crystal, space group, method, result
cubic CaAg₆O₈, Fm3̄m, r2SCAN, Ag–O nearest-neighbor distance 2.07 Å; Ca–O nearest-neighbor distance 2.44 Å
monoclinic Sr₃Au₈Al₃, C2/m, r2SCAN, Au–Al nearest-neighbor distance 2.53 Å; Sr–Au nearest-neighbor distance 3.04 Å
orthorhombic CoP₃O₉, P2₁2₁2₁, r2SCAN+U, P–O nearest-neighbor distance 1.48 Å; Co–O nearest-neighbor distance 1.92 Å
orthorhombic Cs₂Li₂RhO₄, Immm, r2SCAN, Li–O nearest-neighbor distance 1.79 Å; Rh–O nearest-neighbor distance 1.99 Å; Cs–O nearest-neighbor distance 3.12 Å
triclinic C₃₅H₃₃NO₄S, P1, r2SCAN+rVV10, C–H nearest-neighbor distance 1.08 Å; C–O nearest-neighbor distance 1.22 Å; C–C nearest-neighbor distance 1.34 Å; O–S nearest-neighbor distance 1.44 Å; C–N nearest-neighbor distance 1.46 Å
orthorhombic HfO₂, P2₁2₁2, r2SCAN, Hf–O nearest-neighbor distance 2.00 Å
orthorhombic CaScPu₂O₈, Pmmn, r2SCAN, Pu–O nearest-neighbor distance 1.91 Å; Sc–O nearest-neighbor distance 2.00 Å; Ca–O nearest-neighbor distance 2.26 Å
tetragonal TiPdAl₂, P4/mmm, r2SCAN, Pd–Al nearest-neighbor distance 2.63 Å; Ti–Al nearest-neighbor distance 2.82 Å
MoMn, R-3m, r2SCAN, Mn–Mn nearest-neighbor distance 2.37 Å; Mo–Mo nearest-neighbor distance 2.48 Å; Mo–Mn nearest-neighbor distance 2.51 Å
YMn4Si2, P42/mnm, r2SCAN, Mn–Si nearest-neighbor distance 2.50 Å; Y–Si nearest-neighbor distance 3.00 Å
monoclinic Cu₃Mn₅Cl₁₆, Cm, r2SCAN+U, Cu–Cl nearest-neighbor distance 2.28 Å; Mn–Cl nearest-neighbor distance 2.47 Å
tetragonal Ca₂IrCu₃Ge₄, P4̄m2, r2SCAN, Cu–Ge nearest-neighbor distance 2.40 Å; Ir–Ge nearest-neighbor distance 2.46 Å; Ca–Cu nearest-neighbor distance 3.15 Å
KTl2BSe3, P21/m, r2SCAN+rVV10, B–Se nearest-neighbor distance 1.95 Å; Tl–Se nearest-neighbor distance 3.14 Å; K–B nearest-neighbor distance 3.17 Å
tetragonal LiEu₂Pd₄Si₃, P4̄m2, r2SCAN, Pd–Si nearest-neighbor distance 2.43 Å; Li–Pd nearest-neighbor distance 2.49 Å; Eu–Pd nearest-neighbor distance 3.22 Å
monoclinic Ba₂Cr₂Ti₄O₁₃, C2/m, r2SCAN+U, Ti–O nearest-neighbor distance 1.78 Å; Cr–O nearest-neighbor distance 1.94 Å; Ba–O nearest-neighbor distance 2.69 Å
Ti3Ta4Nb4, C2/m, r2SCAN, Nb–Nb nearest-neighbor distance 2.76 Å; Ta–Nb nearest-neighbor distance 2.79 Å; Ti–Nb nearest-neighbor distance 2.83 Å; Ti–Ti nearest-neighbor distance 2.85 Å
rhombohedral La₈SnBi₃Te₄, R3̄m, r2SCAN+rVV10, La–Sn nearest-neighbor distance 3.22 Å; La–Bi nearest-neighbor distance 3.26 Å; La–Te nearest-neighbor distance 3.28 Å
triclinic Co₁₉Ge₁₂, P1, r2SCAN, Co–Ge nearest-neighbor distance 2.31 Å; Co–Co nearest-neighbor distance 2.40 Å
orthorhombic La₃Pd₂Al₉, Immm, r2SCAN, Pd–Al nearest-neighbor distance 2.56 Å; Al–Al nearest-neighbor distance 2.68 Å; La–Al nearest-neighbor distance 3.22 Å
trigonal NiFeTe, P3̄m1, r2SCAN+rVV10, Ni–Fe nearest-neighbor distance 2.45 Å; Ni–Te nearest-neighbor distance 2.54 Å
tetragonal Rb₄CrSe₄, P4₂/nmc, r2SCAN+rVV10, Cr–Se nearest-neighbor distance 2.33 Å; Rb–Se nearest-neighbor distance 3.47 Å
tetragonal La₂MgPt₄Sn₃, P4̄m2, r2SCAN, Pt–Sn nearest-neighbor distance 2.60 Å; Mg–Pt nearest-neighbor distance 2.67 Å; La–Sn nearest-neighbor distance 3.46 Å
monoclinic Cs₂SiSeS₂, C2/m, r2SCAN+rVV10, Si–S nearest-neighbor distance 2.07 Å; Si–Se nearest-neighbor distance 2.22 Å; Cs–S nearest-neighbor distance 3.45 Å
monoclinic Rb₂NpO₂Br₄, C2/m, r2SCAN+U, Np–O nearest-neighbor distance 1.74 Å; Np–Br nearest-neighbor distance 2.83 Å; Rb–Br nearest-neighbor distance 3.54 Å